According to DFT-r2SCAN, Cu7Ag in C2/m has an electric field gradient Vzz at Ag of 0.75 ×10²¹ V/m² and an EFG asymmetry parameter η at the Ag site of 0.25. At the DFT-r2SCAN level, TaNb2W in P2/m shows an electric field gradient Vzz at Ta of -9.66 ×10²¹ V/m², an EFG asymmetry parameter η at the Ta site of 0.41, a Ta quadrupolar coupling constant CQ (absolute value) of 740 MHz, a highest NQR transition frequency for Ta of 156 MHz, an electric field gradient Vzz at Nb of -3.50 ×10²¹ V/m² and an EFG asymmetry parameter η at the Nb site of 0.87. According to DFT-r2SCAN, ZrTiCo4 in F-43m has an electric field gradient Vzz at Zr of 0.00 ×10²¹ V/m², an electric field gradient Vzz at Ti of 0.00 ×10²¹ V/m², an electric field gradient Vzz at Co of -4.70 ×10²¹ V/m², an EFG asymmetry parameter η at the Co site of 0.00, a Co quadrupolar coupling constant CQ (absolute value) of 47.7 MHz and a highest NQR transition frequency for Co of 10.2 MHz. At the r2SCAN+rVV10 level, Zn2P2Se6 in R-3 shows an electric field gradient Vzz at Se of 43.9 ×10²¹ V/m² and an EFG asymmetry parameter η at the Se site of 0.06. According to r2SCAN+rVV10, GaHf4Se8 in R-3m has an electric field gradient Vzz at Ga of -0.36 ×10²¹ V/m², an EFG asymmetry parameter η at the Ga site of 0.00, a Ga quadrupolar coupling constant CQ (absolute value) of 1.47 MHz and a highest NQR transition frequency for Ga of 0.736 MHz. At the DFT-r2SCAN level, MgNi6Al3 in P21/m shows an electric field gradient Vzz at Mg of 0.34 ×10²¹ V/m², an EFG asymmetry parameter η at the Mg site of 0.40, a Mg quadrupolar coupling constant CQ (absolute value) of 1.64 MHz and a highest NQR transition frequency for Mg of 0.478 MHz. At the DFT-r2SCAN level, WCuAl2 in Cmmm shows an electric field gradient Vzz at W of -30.4 ×10²¹ V/m², an EFG asymmetry parameter η at the W site of 0.01, an electric field gradient Vzz at Cu of -5.20 ×10²¹ V/m², an EFG asymmetry parameter η at the Cu site of 0.04, a Cu quadrupolar coupling constant CQ (absolute value) of 27.6 MHz and a highest NQR transition frequency for Cu of 13.8 MHz. At the DFT-r2SCAN level, LaCu3S3 in P-31m shows an electric field gradient Vzz at La of -3.72 ×10²¹ V/m², an EFG asymmetry parameter η at the La site of 0.00, a La quadrupolar coupling constant CQ (absolute value) of 18.6 MHz, a highest NQR transition frequency for La of 3.98 MHz, an electric field gradient Vzz at Cu of 1.92 ×10²¹ V/m² and an EFG asymmetry parameter η at the Cu site of 0.04. At the r2SCAN+rVV10 level, Na2MnHf2Te6 in C2/m shows an electric field gradient Vzz at Na of 0.127 ×10²¹ V/m², an EFG asymmetry parameter η at the Na site of 0.75, a Na quadrupolar coupling constant CQ (absolute value) of 0.320 MHz, a highest NQR transition frequency for Na of 0.174 MHz, an electric field gradient Vzz at Mn of -0.85 ×10²¹ V/m² and an EFG asymmetry parameter η at the Mn site of 0.53. According to DFT-r2SCAN, CrRh5Al4 in P4/mmm has an electric field gradient Vzz at Cr of -0.77 ×10²¹ V/m², an EFG asymmetry parameter η at the Cr site of 0.00, a Cr quadrupolar coupling constant CQ (absolute value) of 2.78 MHz and a highest NQR transition frequency for Cr of 1.39 MHz. At the r2SCAN+rVV10 level, CrVSe4 in P2/m shows an electric field gradient Vzz at Cr of -2.09 ×10²¹ V/m², an EFG asymmetry parameter η at the Cr site of 0.75, a Cr quadrupolar coupling constant CQ (absolute value) of 7.58 MHz, a highest NQR transition frequency for Cr of 4.13 MHz, an electric field gradient Vzz at V of 2.50 ×10²¹ V/m² and an EFG asymmetry parameter η at the V site of 0.69. According to DFT-r2SCAN, MoSi2 in Pnma has an electric field gradient Vzz at Mo of -7.27 ×10²¹ V/m², an EFG asymmetry parameter η at the Mo site of 0.32, a Mo quadrupolar coupling constant CQ (absolute value) of 3.87 MHz and a highest NQR transition frequency for Mo of 1.14 MHz. According to r2SCAN+rVV10, Ca3Y2UAs6 in C2/m has an electric field gradient Vzz at Y of 1.06 ×10²¹ V/m² and an EFG asymmetry parameter η at the Y site of 0.01. According to DFT-r2SCAN, Ba(N3)Cl in P21/m has an electric field gradient Vzz at Ba of -2.15 ×10²¹ V/m², an EFG asymmetry parameter η at the Ba site of 0.32, a Ba quadrupolar coupling constant CQ (absolute value) of 12.2 MHz, a highest NQR transition frequency for Ba of 6.23 MHz, an electric field gradient Vzz at Cl of -0.99 ×10²¹ V/m² and an EFG asymmetry parameter η at the Cl site of 0.92. According to DFT-r2SCAN, YTa2Si2 in I4/mmm has an electric field gradient Vzz at Y of -6.98 ×10²¹ V/m², an EFG asymmetry parameter η at the Y site of 0.00, an electric field gradient Vzz at Ta of 9.76 ×10²¹ V/m², an EFG asymmetry parameter η at the Ta site of 0.00, a Ta quadrupolar coupling constant CQ (absolute value) of 748 MHz and a highest NQR transition frequency for Ta of 160 MHz. At the DFT-r2SCAN level, MgZrTi in Cmcm shows an electric field gradient Vzz at Mg of -1.65 ×10²¹ V/m², an EFG asymmetry parameter η at the Mg site of 0.03, a Mg quadrupolar coupling constant CQ (absolute value) of 7.93 MHz, a highest NQR transition frequency for Mg of 2.38 MHz, an electric field gradient Vzz at Zr of 2.04 ×10²¹ V/m² and an EFG asymmetry parameter η at the Zr site of 0.61.